We ran PET-OMat-S (machine-learned potential) on orthorhombic V₂SiGe₃ (Amm2) and found that its shear modulus (Hill average) is 96.33 GPa and its Young's modulus (Hill average) is 235.5 GPa.

We ran PBE+D3(BJ) on hexagonal NbWS₄ (P6̄m2) and found that its lattice constant a is 3.227 Å, its lattice constant c is 12.01 Å, its density is 6.212 g/cm³, its mean distance to the nearest neighbour is 2.436 Å, its shortest distance from W to its first shell of neighbours is 2.421 Å and its longest distance from W to its first shell of neighbours is 2.421 Å.